Computed values

compound  system  method  remark  result
film of HfO<sub>2</sub> on SiO<sub>2</sub>-covered Si(001)  model's 13 Si atoms bonded to four O in the amorphous SiO2 on the channel's upper face in a stack  PBEsol on HSE06 geometries  atoms' shifts narrowly missed their lab check; one small model of the interface; the frozen core made Si's shifts 12% too large in test molecules; includes this model's interface dipole  avg. initial-state Si 2p CLS vs. mean BE of interior Si 1.41 eV; minimum initial-state Si 2p core-level shift relative to the mean line inside the Si 0.97 eV; maximum initial-state Si 2p CLS with respect to the Si-interior average 1.82 eV
SiO<sub>2</sub>-covered 4H-SiC(11-20)  model's 9 Si atoms bonded to three O and one C in the amorphous SiO2 in a stack  PBEsol on HSE06 geometries  atoms' shifts narrowly missed their lab check; one small model of the interface; the frozen core made Si's shifts 12% too large in test molecules; includes this model's interface dipole  mean initial-state Si 2p binding-energy shift (relative to the mean line inside the 4H-SiC) 0.76 eV; lowest initial-state Si 2p binding-energy shift (relative to the mean line inside the 4H-SiC) 0.60 eV; highest initial-state Si 2p binding-energy shift (relative to the mean line inside the 4H-SiC) 0.99 eV
relaxed-Si<sub>0.75</sub>Ge<sub>0.25</sub>(001)/SiO<sub>2</sub> heterostructure  model's 4 Si atoms bonded to three Si and one O in the Si0.75Ge0.25 in a stack  PBEsol on HSE06 geometries  atoms' shifts narrowly missed their lab check; one small model of the interface; the alloy is an ordered stand-in; the frozen core made Si's shifts 12% too large in test molecules  average Si 2p binding-energy shift in the initial-state approximation, referenced to the mean of the silicon atoms inside the Si<sub>0.75</sub>Ge<sub>0.25</sub> 0.49 eV; lowest value of the initial-state Si 2p core-level shift (CLS) with the mean line inside the Si<sub>0.75</sub>Ge<sub>0.25</sub> set to zero 0.33 eV; maximum initial-state Si 2p binding energy shift relative to the average line inside the Si<sub>0.75</sub>Ge<sub>0.25</sub> 0.63 eV
Si4O5N2 on Si(001)  model's 4 Si atoms bonded to two Si, one N and one O in the Si in a stack  PBEsol on HSE06 geometries  atoms' shifts narrowly missed their lab check; one small model of the interface; the frozen core made Si's shifts 12% too large in test molecules  avg. initial-state Si 2p CLS vs. mean BE of interior Si 0.92 eV; minimum initial-state Si 2p core-level shift relative to the mean line inside the Si 0.77 eV; maximum initial-state Si 2p CLS with respect to the Si-interior average 1.12 eV
amorphous SiO<sub>2</sub> sandwiched between W(110) electrodes with 1.8 additional O atoms/nm²  model's 37 Si atoms bonded to four O in the amorphous SiO2 in a stack  PBEsol on r²SCAN geometries  atoms' shifts narrowly missed their lab check; one small model of the interface; the stack has a lower, rebuilt form; the shift's zero is unsure by a few tenths of an eV; the frozen core made Si's shifts 12% too large in test molecules  average initial-state Si 2p chemical shift referenced to the mean peak position in amorphous SiO<sub>2</sub> between 3 and 5.5 Å from the metal 0.02 eV; lowest Si 2p binding energy shift without final-state screening, with zero at the mean line in amorphous SiO<sub>2</sub> at a distance of 3 to 5.5 Å from the metal -0.22 eV; maximum initial-state ΔE<sub>B</sub>(Si 2p) relative to the mean E<sub>B</sub> at 3–5.5 Å from the metal in amorphous SiO<sub>2</sub> 0.29 eV
SiO2 on Si(001) (model 4)  model's 2 Si atoms bonded to three O and one H in the amorphous SiO2 in a stack  PBEsol on HSE06 geometries  atoms' shifts narrowly missed their lab check; one small model of the interface; the frozen core made Si's shifts 12% too large in test molecules; includes this model's interface dipole  avg. initial-state Si 2p CLS vs. mean BE of interior Si 0.79 eV; minimum initial-state Si 2p core-level shift relative to the mean line inside the Si 0.75 eV; maximum initial-state Si 2p CLS with respect to the Si-interior average 0.84 eV
relaxed-Si<sub>0.25</sub>Ge<sub>0.75</sub>(001)/SiO<sub>2</sub> heterostructure  model's 2 Si atoms bonded to two Ge and two O in the Si0.25Ge0.75 in a stack  PBEsol on HSE06 geometries  atoms' shifts narrowly missed their lab check; one small model of the interface; the alloy is an ordered stand-in; the frozen core made Si's shifts 12% too large in test molecules  average Si 2p binding-energy shift in the initial-state approximation, referenced to the mean of the silicon atoms inside the Si<sub>0.25</sub>Ge<sub>0.75</sub> 0.63 eV; lowest value of the initial-state Si 2p core-level shift (CLS) with the mean line inside the Si<sub>0.25</sub>Ge<sub>0.75</sub> set to zero 0.63 eV; maximum initial-state Si 2p binding energy shift relative to the average line inside the Si<sub>0.25</sub>Ge<sub>0.75</sub> 0.64 eV
Si<sub>2</sub>N<sub>2</sub>O/Si(001) stack  model's 100 Si atoms bonded to four Si in the Si in a stack  PBEsol on HSE06 geometries  atoms' shifts narrowly missed their lab check; one small model of the interface; the frozen core made Si's shifts 12% too large in test molecules  avg. initial-state Si 2p CLS vs. mean BE of interior Si -0.03 eV; minimum initial-state Si 2p core-level shift relative to the mean line inside the Si -0.46 eV; maximum initial-state Si 2p CLS with respect to the Si-interior average 0.37 eV
film of Al<sub>2</sub>O<sub>3</sub> on SiO<sub>2</sub>-covered Si(001)  model's 2 Si atoms bonded to two Si, one H and one O in the Si in a stack  PBEsol on HSE06 geometries  atoms' shifts narrowly missed their lab check; one small model of the interface; the frozen core made Si's shifts 12% too large in test molecules  avg. initial-state Si 2p CLS vs. mean BE of interior Si 0.28 eV; minimum initial-state Si 2p core-level shift relative to the mean line inside the Si 0.24 eV; maximum initial-state Si 2p CLS with respect to the Si-interior average 0.32 eV